Simulation summary

intermetallic CePtAl (Pnma); DFT-r2SCAN; field gradient Vzz (Pt): 35.9 ×10²¹ V/m²; field gradient's asymmetry (Pt): 0.07; field gradient's asymmetry (Al): 0.12
radium magnesium platinum oxide (Ra2MgPtO6) (Fm-3m); DFT-r2SCAN; spin wave stiffness: 402 meV Å²; exchange stiffness: 2.3 pJ/m
AgAlO2 (Pna21), Al vacancy; DFT-HSE06; transition level above valence band (+1/0): 0.66 eV; transition level below conduction band (+1/0): 1.73 eV
yttrium cobalt boride (Y2Co5B4) (Fmmm); DFT-r2SCAN; Curie temperature: 148 K; mean field temperature: 168 K; Curie Weiss temperature: 168 K; magnon bandwidth: 214 meV; spin wave stiffness: 1370 meV Å²; exchange stiffness: 2.3 pJ/m
intermetallic Pt2CuAu (R-3m), 197Au Mössbauer parameters; DFT-r2SCAN; quadrupole splitting (Au): 0.18 mm/s; field gradient Vzz (Au): 1.71 ×10²¹ V/m²; field gradient's asymmetry (Au): 0.00
niobium vanadium antimonide (NbV2Sb) (P4_2/mmc); DFT-r2SCAN (remark: The state that began with all its spins parallel has lost its moments, and lies 3.4 meV per spin above this order in r2SCAN, which is far less than parallel spins do in the model. So its spins don't follow the model, and none of these values can be relied on); Curie Weiss temperature: -791 K
Ag1 Nb1 O8 P2 (C2/m), W substituting for Nb (W_Nb); r2SCAN with HSE06 band edges; transition level above valence band (+1/0): 1.90 eV; transition level below conduction band (+1/0): 1.10 eV; transition level above valence band (0/-1): 2.84 eV; transition level below conduction band (0/-1): 0.15 eV
intermetallic Ca2Ir3 (Immm); DFT-r2SCAN; slowest magnon speed: 17 km/s